* Na4LiI5 [Immm], (100) surface, 8.9 Å film: BEEF-vdW (remark: doubtful: it includes the strain energy of another functional's geometry) surface energy γ 0.23 J/m^2
* CsAuSe$_{3}$(001) surface [C2/c, #15], 7.1 Å film: PET-MAD-S 1.6 (machine-learned potential) surface energy γ 0.13 J/m^2
* Rb$_{2}$TeO$_{2}$F$_{4}$(101) surface [I4/m, #87], 15.3 Å film: HSE surface energy γ 0.10 J/m^2
* Ca$_{2}$LaRh(110) surface [Cmcm, #63], 7.5 Å film: GGA-PBEsol surface energy γ 0.87 J/m^2
* Cu2InSn [Pmmn], (100) surface, 8.1 Å film: GGA-PBEsol surface energy γ 1.04 J/m^2
* MgLuAlO$_{4}$(11$\bar{2}$0) surface [R3m, #160], 8.4 Å film: SevenNet-l3i5 (machine-learned potential) surface energy γ 1.14 J/m^2
* MgBeSn$_{2}$As$_{4}$(100) surface [I$\bar{4}$, #82], 8.7 Å film: GGA-PBEsol surface energy γ 0.79 J/m^2
* AgIn$_{2}$SbTe$_{2}$(100) surface [Cmc2$_{1}$, #36], 13.7 Å film: HISS (remark: doubtful: it includes the strain energy of another functional's geometry) surface energy γ 0.23 J/m^2
* Co$_{4}$Ni(100) surface [C2/m, #12], 10.6 Å film: PBEsol+SOC surface energy γ 2.83 J/m^2
* Ba2ThS6 [P42/nmc], (100) surface, 8.2 Å film: r²SCAN+SOC (remark: doubtful: it includes the strain energy of another functional's geometry) surface energy γ 0.53 J/m^2
* La$_{2}$Pt$_{3}$NiIn$_{2}$(11$\bar{2}$0) surface [P3m1, #156], 11.4 Å film: r²SCAN surface energy γ 1.10 J/m^2
* Ti$_{2}$Ag$_{3}$(110) surface [P4/nmm, #129], 9.4 Å film: r²SCAN surface energy γ 1.39 J/m^2
* Cs$_{3}$H$_{2}$F(100) surface [I4/mmm, #139], 10.8 Å film: r²SCAN surface energy γ 0.24 J/m^2
* SrZn2AlSi [I4mm], (100) surface, 4.2 Å film: DFT-LDA (remark: doubtful: it includes the strain energy of another functional's geometry) surface energy γ 1.23 J/m^2
* Cd$_{5}$S$_{2}$Se$_{3}$(100) surface [Imm2, #44], 4.2 Å film: BEEF-vdW (remark: doubtful: it includes the strain energy of another functional's geometry) surface energy γ 0.30 J/m^2
* WPd$_{4}$(10$\bar{1}$1) surface [R$\bar{3}$m, #166], 9.5 Å film: PET-MAD-S 1.6 (machine-learned potential) surface energy γ 1.99 J/m^2
* CuSnBiTe$_{3}$(010) surface [P2$_{1}$/m, #11], 8.5 Å film: HSE (remark: doubtful: it includes the strain energy of another functional's geometry) surface energy γ 0.17 J/m^2
* Fe$_{3}$Co$_{2}$(001) surface [I4/mmm, #139], 14.1 Å film: EAM (force field) surface energy γ 1.81 J/m^2
* Rb$_{2}$MgClBr$_{3}$(100) surface [Immm, #71], 5.0 Å film: GGA-PBEsol surface energy γ 0.16 J/m^2
* TaNi$_{3}$(0001) surface [R$\bar{3}$m, #166], 12.8 Å film: PET-OMat-S (machine-learned potential) surface energy γ 2.10 J/m^2
* Y$_{2}$TeSe(110) surface [P4mm, #99], 5.8 Å film: HSE (remark: doubtful: it includes the strain energy of another functional's geometry) surface energy γ 0.27 J/m^2
* LaGaSe$_{2}$(110) surface [Pmc2$_{1}$, #26], 10.2 Å film: PET-OMat-S (machine-learned potential) surface energy γ 0.56 J/m^2
* Au$_{4}$Ag(110) surface [C2/m, #12], 3.4 Å film: SevenNet-l3i5 (machine-learned potential) (remark: doubtful) surface energy γ 0.83 J/m^2
* Pt$_{5}$Al(010) surface [Cmmm, #65], 5.8 Å film: r²SCAN+SOC surface energy γ 1.84 J/m^2